First-principles data

Crystal & Case & Method & Remark & Shift in the top-electrode electron injection barrier, referenced to the stoichiometric interface [eV] \\
\hline
a shorted capacitor of polar (Pca21) Hf0.5Zr0.5O2 (111) between Pt(111) electrodes & 6 cation planes thick, ordered alloy, fcc Pt strained to fit the film, abrupt single-domain model, polarization counted from cubic fluorite, with 1/2 O removed and 1/2 N added for each outermost cation at its top interface, polarized away from the top interface & PBEsol on r2SCAN+rVV10 geometries & not checked against measurements; an electrode reconstructed in the reference capacitor & -0.30 \\
a shorted capacitor of wurtzite AlN (0001) between Pt(111) electrodes & 8 cation planes thick, fcc Pt strained to fit the film, abrupt single-domain model, with 2/3 N added for each outermost cation at its top interface, polarized toward the top interface & RPBE on r2SCAN+rVV10 geometries & not checked against measurements; an electrode reconstructed; an electrode reconstructed in the reference capacitor & -0.17 \\
ferroelectric o-phase (Pca21) Hf$_{0.5}$Zr$_{0.5}$O$_2$ (001) layer between two grounded O-terminated RuO$_2$ (100) contacts & 8 cation planes thick, ordered alloy, rutile RuO2 strained to fit the film, abrupt single-domain model, polarization counted from cubic fluorite, with 1 O added for each outermost cation at its top interface, polarized away from the top interface & LDA on r2SCAN+rVV10 geometries & not checked against measurements; sensitive to spin; sensitive to spin in the reference capacitor; the reference film became distorted at an interface & 0.20 \\
ferroelectric o-phase (Pca21) Hf$_{0.5}$Zr$_{0.5}$O$_2$ (001) layer between two grounded Ti-terminated TiN (111) contacts & 8 cation planes thick, ordered alloy, rock-salt TiN strained to fit the film, abrupt single-domain model, polarization counted from cubic fluorite, with 1/2 H added for each outermost cation at its top interface, polarized toward the top interface & TASK on r2SCAN+rVV10 geometries & not checked against measurements; the reference film became distorted at an interface & 1.24 \\
a shorted capacitor of polar (Pca21) Hf0.5Zr0.5O2 (001) between Mo(110) electrodes & 8 cation planes thick, ordered alloy, bcc Mo strained to fit the film, abrupt single-domain model, polarization counted from cubic fluorite, with 1/2 O added for each outermost cation at its top interface, polarized toward the top interface & TASK on r2SCAN+rVV10 geometries & not checked against measurements & 0.05 \\
ferroelectric o-phase (Pca21) ZrO$_2$ (001) layer between two grounded Ti-terminated TiN (111) contacts & 8 cation planes thick, rock-salt TiN strained to fit the film, abrupt single-domain model, polarization counted from cubic fluorite, with 1 O added for each outermost cation at its top interface, polarized away from the top interface & r2SCAN+rVV10 & not checked against measurements; a band edge is near the Fermi level in r2SCAN+rVV10, so carriers may spill into the film in the reference capacitor; electrons in the film probably pin an interface's barrier in the reference capacitor & 0.48 \\
Pca2_1 Hf$_{0.5}$Zr$_{0.5}$O$_2$(111) ferroelectric capacitor with Ir(111) electrodes under short-circuit boundary conditions & 6 cation planes thick, ordered alloy, fcc Ir strained to fit the film, abrupt single-domain model, polarization counted from cubic fluorite, with 1/2 O removed and 1/2 F added for each outermost cation at its top interface, polarized toward the top interface & r2SCAN+rVV10 & not checked against measurements & -0.22 \\